Computed values

reaction Ru(tmm)(CO)3* + O* → Ru(CO)3* + CH2C(CH2)CH2O* on Ru(0001), tmm: trimethylenemethane
functional: RPBE//rev-vdW-DF2
remark: DFT didn't follow the whole path
activation barrier from the separately adsorbed reactants: 2.05 eV

MoO<sub>2</sub>Br<sub>2</sub>* + Al* -> MoO<sub>2</sub>Br* + AlBr* on Mo (321)
functional: RPBE//rev-vdW-DF2
remark: the barrier may be too low, as DFT didn't follow the whole path
activation barrier from the separately adsorbed reactants: 0.58 eV